1. TiHfCN (P4/mmm), -1.6% uniaxial strain along [001]: PET-OMAD-S (machine-learned potential) volume 10.7 Å³ per atom